Simulation summary

r²SCAN gives Ti3Ni (Pm-3n) a Weiss constant θ of 82 K.
r2SCAN+rVV10 gives orthorhombic BaYCuTeS2 (No. 63) a pressure derivative of the band gap of 13.5 meV/GPa, a calculated hydrostatic deformation potential of the gap (dE_g/dlnV) of -0.57 eV, a calculated volume deformation potential of the minimum direct band gap of -0.88 eV and a bulk modulus of 42.7 GPa.